First-principles data

Within DFT (r2SCAN), the orthorhombic Ga$_{5}$NP$_{4}$ (1 0 0) surface [Imm2] (5.6 Å film) is found to have a calculated energy band gap of 0.84 eV.
rhombohedral InAu$_{2}$Sb (indium gold antimonide) [R$\bar{3}$m] was studied in PET-MAD-S 1.6 (machine-learned potential), where its single-crystal elastic constant C44 equals 25.86 GPa, its VRH Poisson's ratio equals 0.430, its polycrystalline longitudinal elastic wave velocity v$_{l}$ equals 2.896 km/s, its v$_{t}$ (polycrystal) equals 1.016 km/s and its Debye temperature Θ$_{D}$ from the average sound velocity equals 121.2 K.